First-principles data

## Zr₆In₂N (Fm3̄m), P dopant on a N site (P_N), 1 in 4
SG4 results
N(E) within ~0.4 eV of E_F: 0.974 states/eV per atom

## HfW₃Mo₄N₈ (Pm), C dopant on a N site (C_N) (site 2 of 8), 1 in 16
DFT-PBEsol results
N(E) within ~0.4 eV of E_F: 0.387 states/eV per atom

## Sr₂PdAl (R3m)
r2SCAN+rVV10 results
N(E) within ~0.4 eV of E_F: 0.840 states/eV per atom

## Hf₂TaPt₉ (P4/mmm), Ti dopant on a Hf site (Ti_Hf), 1 in 4
DFT-PBEsol results
N(E) within ~0.4 eV of E_F: 0.683 states/eV per atom
spin polarization around the Fermi energy: 7.88 %
maximum atom-resolved spin moment: 0.335 Bohr magnetons

## TaW₄Mo (P3̄m1)
hybrid DFT (HSE06) results
N(E) within ~0.4 eV of E_F: 0.328 states/eV per atom

## Ni₂Ge (P6₃/mmc), Al dopant on a Ni site (Al_Ni) (14-fold site), 25% Al
LDA (VWN) results
N(E) within ~0.4 eV of E_F: 0.377 states/eV per atom

## TiCu₂ (Cmcm)
hybrid DFT (HSE06) results
N(E) within ~0.4 eV of E_F: 0.301 states/eV per atom

## SrPdPO₅ (C2/c)
SCAN results
N(E) within ~0.4 eV of E_F: 0.457 states/eV per atom

## Ca₃Pd₂Au₇ (C2/m)
hybrid DFT (HSE06) results
N(E) within ~0.4 eV of E_F: 0.305 states/eV per atom

## W₂ReO₉ (Cmmm)
DFT-PBEsol results
N(E) within ~0.4 eV of E_F: 0.156 states/eV per atom

## Nb₄MoCN₄ (P3m1), neutral missing Mo atom (V_Mo), 40-atom cell
MS-PBEl results
N(E) within ~0.4 eV of E_F: 0.291 states/eV per atom

## Ba₃Cu₄P₄ (P3̄m1)
BLYP results
N(E) within ~0.4 eV of E_F: 0.437 states/eV per atom